Calculated properties

With HSE06, we obtain for RuPSe [#14] a calculated smallest direct gap of 1.505 eV. Calculations on ordered Rb0.5K0.5AuSe0.5S0.5 [#38] ((001) in-plane biaxial strain of +1%) with SCAN+rVV10 yield a calculated smallest direct gap of 2.414 eV.